Q: What does r²SCAN give for a freestanding [2-1-10]-oriented nanowire, 1.03 nm in diameter, of hexagonal Ti [P63/mmc, no. 194] (14 atoms in one repeat length)?
A: The proportion of bulk bonds up to 3.45 Å long missing from the unrelaxed as-cut structure is 25 % and the share of atoms with fewer nearest neighbours than in the bulk (ideal cut) is 71 %.

Task: estimate the r²SCAN result for a freestanding [0001]-oriented nanowire, 0.43 nm in diameter, of hexagonal WC [P-6m2, no. 187] (4-atom W2C2 repeat unit).
Answer: proportion of bulk bonds up to 2.64 Å long missing from the unrelaxed as-cut structure 50 % and share of atoms with fewer nearest neighbours than in the bulk (ideal cut) 100 %

Task: estimate the r²SCAN result for a freestanding [100]-oriented nanowire, 0.47 nm in diameter, of tetragonal Ru2Al3 [I4/mmm, no. 139] (4-atom Al2Ru2 repeat unit).
Answer: proportion of bulk bonds up to 3.18 Å long missing from the unrelaxed as-cut structure 50 % and share of atoms with fewer nearest neighbours than in the bulk (ideal cut) 100 %

Task: estimate the r²SCAN result for a free-standing 0.64 nm diameter [001] nanowire of Ta2Si [I4/mcm] (10 atoms per repeat, as Ta6Si4).
Answer: proportion of bulk bonds up to 3.16 Å long missing from the unrelaxed as-cut structure 41 % and share of atoms with fewer nearest neighbours than in the bulk (ideal cut) 100 %

Q: What does r²SCAN give for a freestanding [100]-oriented nanowire, 1.34 nm in diameter, of tetragonal Os2Al3 [I4/mmm, no. 139] (32-atom Al19Os13 repeat unit)?
A: The proportion of bulk bonds up to 3.2 Å long missing from the unrelaxed as-cut structure is 19 % and the share of atoms with fewer nearest neighbours than in the bulk (ideal cut) is 62 %.

Q: What does r²SCAN give for a freestanding [100]-oriented nanowire, 0.99 nm in diameter, of cubic TaN [Fm-3m, no. 225] (32-atom Ta16N16 repeat unit)?
A: The proportion of bulk bonds up to 2.64 Å long missing from the unrelaxed as-cut structure is 17 % and the share of atoms with fewer nearest neighbours than in the bulk (ideal cut) is 75 %.